{"formula": "V_Al near the Al2O3/Al0.25Ga0.75N(0001) interface", "case": "3.4 Å into the Al0.25Ga0.75N from interface 1, the Ga face, (0001), of Al0.25Ga0.75N against Al2O3, at a site bonded to 4 N", "xc": "HSE06", "remark": "one site in one model; the defect moves or rebonds away from this site; this method missed its lab check; includes rebonding", "vertical level above valence band of Al0.25Ga0.75N (charge +4 to +3) [eV]": 1.30, "relaxation energy after the vertical transition (charge +4 to +3) [eV]": 1.01, "vertical level above valence band of Al0.25Ga0.75N (charge +3 to +4) [eV]": -0.73, "relaxation energy after the vertical transition (charge +3 to +4) [eV]": 1.01, "mass-weighted displacement ΔQ between the charge states (+4/+3) [amu^½ Å]": 9.5}